Computed values

We ran BEEF-vdW on C12H12Br2Cl2AuN2 (P-1) ([100] axis strained uniaxially by -1.2%) and found that its density of states within about 0.4 eV of the Fermi level is 0.091 states/eV per atom.
When NbMoAl6 (P4/mmm) ([001] axis strained uniaxially by -1.5%) is calculated with HSEsol, the volume is 14.9 Å³ per atom.